Computed values

TiSn3S4Te4 [No. 5], substitutional niobium on the tin site (Nb_Sn) (next to 2 S and 4 Te), 1-in-6 replacement by rev-vdW-DF2 → DOS within ~0.4 eV of EF 0.388 states/eV per atom
TaNbWMo(110) [No. 99], t_film = 9.0 Å by HSE06 hybrid DFT → workfunction 4.76 eV
Ti2MoAlC2 [No. 186], neutral titanium-on-aluminum antisite (Ti_Al), relative to the pure elements, supercell of 48 atoms by PET-MAD-S 1.6 (machine-learned potential) → ΔEf 0.52 eV
ScZn2BiO6 [R3], Cu substituting for Zn (site 2 of 2), 1 in 8 by PET-OMat-S+D3(BJ) (machine-learned potential) → substitutional energy 2.30 eV
Sn6Sb2TeSe3 [No. 2], substitutional sulfur on the selenium site (S_Se) (site 2 of 2), 1-in-9 replacement by r2SCAN+rVV10+SOC (remark: doubtful: it includes the strain energy of another functional's geometry) → substitutional energy -0.05 eV
Hf2ZrNbN4 [I-4m2], (100) surface, 11.2 Å film by HSEsol → DOS within ~0.2 eV of EF 0.288 states/eV per atom
Zr2RhAu6(100) [No. 12], t_film = 12.0 Å by TASK → DOS within ~0.2 eV of EF 0.544 states/eV per atom
Fe2Ge(101) [No. 139], t_film = 11.3 Å by PBEsol+DMFT → highest long-lived on-site d-electron moment in the paramagnetic (PM) phase 2.452 μ_B, maximum instantaneous local moment of a d shell 2.668 μ_B
Ti4O5 [I4/m] by r2SCAN+rVV10 → DOS within ~0.4 eV of EF 0.475 states/eV per atom
PtCu4(001) [No. 87], t_film = 5.5 Å by r2SCAN meta-GGA → DOS within ~0.2 eV of EF 0.343 states/eV per atom
InCuGa2O4 [No. 2], substitutional bromine on the oxygen site (Br_O) (site 2 of 4), 1-in-16 replacement by DFT (PBEsol) → DOS within ~0.4 eV of EF 0.118 states/eV per atom
Zn3CuO4 [No. 221] by vdW-DF-C09 → enthalpy of formation -1.49 eV per atom
WMoGeSi3 [P4/mmm], Nb substituting for W (next to 2 Ge and 8 Si), 1 in 8 by r2SCAN+rVV10 → DOS within ~0.4 eV of EF 0.163 states/eV per atom
GaBiO4 [No. 65] by DFT (PBEsol) → calculated VBM–CBM gap 0.00 eV
Ti5MnRh4 [P4/mmm], (101) surface, 5.8 Å film by HSE03 → calculated VBM–CBM gap 0.00 eV
HfNbTi3C5 [No. 107] by r2SCAN+rVV10 → DOS within ~0.4 eV of EF 0.210 states/eV per atom
Ca5Pd4Au [No. 123] by PET-OMAD-S (machine-learned potential) → bulk modulus B 59 GPa
CaSn2O3 [No. 62], freestanding sheet, 1 ML by HISS → calculated direct band gap 3.211 eV
AuAg3In(11-20) [No. 160], t_film = 8.9 Å by r2SCAN meta-GGA → calculated VBM–CBM gap 0.00 eV
Bi2O2BrI [No. 99], freestanding sheet, 1 ML by HSEsol → calculated direct band gap 2.824 eV, hole effective mass (harmonic mean over directions) 0.421 m₀
Ir6Al2B(111) [No. 225], t_film = 18.1 Å by vdW-DF-cx → calculated VBM–CBM gap 0.00 eV
SrTiO3 [No. 74], substitutional nickel on the titanium site (Ni_Ti), 1-in-6 replacement by r2SCAN meta-GGA → substitutional energy 8.12 eV
CaCuO2(110) [No. 65], t_film = 13.5 Å by HISS → DOS within ~0.2 eV of EF 0.163 states/eV per atom
TiW4Si10 [No. 139], substitutional aluminum on the silicon site (Al_Si) (site 5 of 5), doped with 5% aluminum by r2SCAN meta-GGA → DOS within ~0.4 eV of EF 0.213 states/eV per atom